BSE on r²SCAN predicts that Mg2InPN4 [Pmn21] (element: N, site: N1) has a Bethe-Salpeter exciton binding energy Eb of the first N 1s absorption peak of 0.1 eV and a X-ray linear dichroism (XLD) at the nitrogen K edge of 2.85 Mb.
BSE on r²SCAN gives magnesium cyanamide (MgCN₂) [R3̄m] (element: N) a Bethe-Salpeter exciton binding energy Eb of the first N 1s absorption peak of 2.9 eV and a X-ray linear dichroism (XLD) at the nitrogen K edge of 6.68 Mb.